Calculated properties

| Crystal | Symmetry | Theory | Formation enthalpy [eV per atom] |
|---|---|---|---|
| Ba2Cu2ZrS5 | C2/m | HSE06+D3 | -1.71 |
| InAl2As3 | Cc | DFT (r2SCAN) | -0.54 |
| La7BiTa8O8N16 | Fmm2 | hybrid DFT (HSE06) | -1.90 |
| UIrGe2 | Immm | DFT (r2SCAN) | -0.64 |